La2ZnO4 [Pnma, No. 62] / DFT-r2SCAN / V/N 17.2 Å^3/atom
R-3 Y6WO12(10-11) on R-3c AlF3(0001) / r2SCAN+rVV10 with HSE06 band edges / hole barrier from Y6WO12 into AlF3 4.42 eV / electron barrier from AlF3 into Y6WO12 -1.91 eV
I4/mmm WSi2(001)/P63mc GaN(10-10) stack / r2SCAN+rVV10 / minimum interfacial distance 1.82 Å / interfacial dipole 0.489 eV
R-3m RbNdS2(10-14)/Fd-3m C(111) stack, fit 3 / r2SCAN+rVV10 / minimum interfacial distance 1.86 Å